First-principles data

Calculations on Ti₄C₂O (C2/m) with r²SCAN yield an E_form of -1.40 eV atom⁻¹.
Calculations on ScO(IO₃) (Pnma) with HSE yield a computed E_g^dir of 3.33 eV.